At the PET-OMat-S (machine-learned potential) level, CuAu-I-type Ga2SbAs ((100) plane strained biaxially by -1.6%) shows a lowest optical phonon at the zone centre (negative if imaginary) of 61.52 cm⁻¹.
According to PET-OMAD-S (machine-learned potential), TaP [I41md] (-1.5% uniaxial strain along [100]) has a lowest optical phonon at the zone centre (negative if imaginary) of 134.2 cm⁻¹.
According to PET-OMat-S (machine-learned potential), MnMgF4 [Cmmm, no. 65] has a lowest optical phonon at the zone centre (negative if imaginary) of 30.92 cm⁻¹.
At the PET-OMAD-S (machine-learned potential) level, PbSi2CGe2 [Cm] shows a lowest optical phonon at the zone centre (negative if imaginary) of 47.40 cm⁻¹.
According to GFN1-xTB (tight binding), AlGa3As4 [P3m1, no. 156] (+2.4% [0001] uniaxial strain) has a lowest optical phonon at the zone centre (negative if imaginary) of 40.20 cm⁻¹.
At the PET-MAD-S 1.6 (machine-learned potential) level, hexagonal CdTe shows a lowest optical phonon at the zone centre (negative if imaginary) of 30.29 cm⁻¹.
According to GFN1-xTB (tight binding), BN [Fmm2, no. 42] ((010) plane strained biaxially by +1.5%) has a lowest optical phonon at the zone centre (negative if imaginary) of 649.2 cm⁻¹.
At the DFT-PBEsol level, ZrHf3O8 [Cmmm, no. 65] shows a lowest optical phonon at the zone centre (negative if imaginary) of -211.4 cm⁻¹.
At the SevenNet-0 (machine-learned potential) level, AlCoRuNb [P4mm, no. 99] ((001) plane strained biaxially by -1.6%) (remark: doubtful: it relaxed to a cell whose proportions differ from the given one's by over 8%) shows a lowest optical phonon at the zone centre (negative if imaginary) of 94.73 cm⁻¹.
At the GFN1-xTB (tight binding) level, Ge3Si [R-3m] (+1% biaxial strain in the (0001) plane) shows a lowest optical phonon at the zone centre (negative if imaginary) of 46.11 cm⁻¹.
At the GFN1-xTB (tight binding) level, WSSe [P-6m2] shows a lowest optical phonon at the zone centre (negative if imaginary) of 23.45 cm⁻¹.
According to DFT-PBE, NbTaLi2O6 [R-3, no. 148] has a lowest optical phonon at the zone centre (negative if imaginary) of -113.8 cm⁻¹, a mean electronic relative permittivity of 5.875, a long-wavelength refractive index (mean over directions) of 2.424 and a birefringence (extraordinary less ordinary index) of 0.113.
According to DFT (r2SCAN), KCuH3 [I4/mcm] (+3% biaxial strain in the (001) plane) has a lowest optical phonon at the zone centre (negative if imaginary) of -110.5 cm⁻¹.
According to DFT-PBE, In2PAs [C2, no. 5] has a lowest optical phonon at the zone centre (negative if imaginary) of 51.97 cm⁻¹.
At the MACE-MPA-0 (machine-learned potential) level, Fe3Bi3S8 [R-3m, no. 166] shows a lowest optical phonon at the zone centre (negative if imaginary) of 32.00 cm⁻¹.
According to DFT-PBEsol, AgZr3 [Pm-3m, no. 221] ((001) plane strained biaxially by -0.5%) has a lowest optical phonon at the zone centre (negative if imaginary) of 106.8 cm⁻¹.